First-principles data

Q: What does LAK on r2SCAN geometries give for an In atom (bonded to 5 O; to 4 O without the defect; 2.05 Å from the defect) at an O vacancy holding one H (charge +1; as H on metal; the missing O was bonded to 1 In and 2 Ga; nearest metals Ga at 2.0 Å, In at 2.1 Å, Ga at 2.2 Å, Ga at 3.1 Å and In at 3.6 Å) in a-In–Ga–Zn–O with cation ratio In:Ga:Zn = 1:4:1 (remark: such values missed their lab check, which had only other elements; a learned potential made the glass)?
A: The quadrupole coupling C_Q of ¹¹⁵In is 100 MHz.